Simulation summary

[RPBE] cubic BeTe [F-43m], under (111)[11-2] shear, all other stress components relaxed: true shear stress (at 21% shear strain) = 4.89 GPa, true shear stress (at 24.5% shear strain) = 5.32 GPa, true shear stress (at 28% shear strain) = 5.67 GPa, true shear stress (at 31.5% shear strain) = 5.95 GPa, true shear stress (at 35% shear strain) = 6.18 GPa, true shear stress (at 38.5% shear strain) = 6.37 GPa
[HSE06 on r²SCAN+rVV10 geometries] HfS2 (P-3m1) with 11.1% Nb substitution for Hf (1.7×10²¹ cm⁻³), bulk layered material, ordered neutral dopants, lattice constants fixed at pristine r2SCAN+rVV10 values, SOC neglected (remark: not checked against measurements; its carriers are neither clearly free nor bound): theoretical mean energy of the minority-spin Nb d level in the gap (above the valence band edge) = 1.86 eV, theoretical bottom of the minority-spin Nb d level in the gap (above the valence band edge) = 1.81 eV, theoretical top of the minority-spin Nb d level in the gap (above the valence band edge) = 1.92 eV, filling of the minority-spin Nb d level in the gap = 0.0 %, share on Nb of the minority-spin Nb d level in the gap = 36 %
[PBEsol on r²SCAN geometries] cubic RuSi [Pm-3m], vacancy-assisted vanadium migration, substituting for Si, as a complex with a vacant Si site (remark: not checked against measurements; activation energies built on it missed their lab check): top of the highest hop in which the guest moves (above the lowest guest-vacancy pair) = 3.88 eV
[r²SCAN on r²SCAN+rVV10 geometries] bare TiN(100), Cl atom (bonded to Hf, and to Ti of the surface; one of 2 alike) of intact adsorbed HfCp2Cl2, coverage 0.86 per nm²: Bader charge of Cl (ground state) = -0.72 e, Bader charge of Cl (with the core hole, counting its charge) = -0.07 e, adsorbate's gain of Bader electrons with the core hole (which overstates the charge transfer) = 0.75
[RPBE//r²SCAN+rVV10] α-PdCl2(110) surface, reaction PdI* + Cl* → Pd vacancy + PdClI(g) at a top Pd atom (originally bonded to 4 Cl), 1.55 nm² supercell (remark: not checked against measurements; another spin state is close in energy): desorption energy of the etch product = 2.32 eV
[harmonic transition-state theory on rev-vdW-DF2] reaction NiCl2* + SiH3* → NiCl* + SiH3Cl* on Ni/Si-terminated NiSi(010) (axes b < a < c) (remark: this method missed its lab check on barriers; a pose with a barely broken bond is lower): log10 of the forward rate constant in s⁻¹ (200 °C, per site at unit coverages) = 8.1, log10 of the forward rate constant in s⁻¹ (300 °C, per site at unit coverages) = 8.7, log10 of the forward rate constant in s⁻¹ (400 °C, per site at unit coverages) = 9.2
[optB86b-vdW on r²SCAN geometries] TaN [P-62m], Fe migration by the interstitial mechanism (remark: not checked against measurements; may not be converged with the cell's size; a lower path may be missing): solution energy at the highest saddle (against bulk Fe) = 7.46 eV
[HSE06 on r²SCAN geometries] amorphous InGaO_x (In/Ga = 1/5), In atom (bonded to 5 O at 2.04 to 2.19 Å), quenched, defect-free, sample ID 5 (remark: such values missed their lab check, which had only other elements; a learned potential made the glass): quadrupole coupling C_Q of ¹¹⁵In = -178 MHz